When intermetallic CoPd3Ag5Sn3 [#156] is calculated with PBEsol (remark: doubtful: the cell and its end members may not have kept one structure), the ΔH_mix relative to Co4Ag5Sn3 (P3m1) and Pd4Ag5Sn3 (P3m1) is 19.96 meV atom⁻¹.
When intermetallic Co2Pd2Ag5Sn3 [#156] is calculated with PBEsol (remark: doubtful: the cell and its end members may not have kept one structure), the ΔH_mix relative to Co4Ag5Sn3 (P3m1) and Pd4Ag5Sn3 (P3m1) is 8.945 meV atom⁻¹.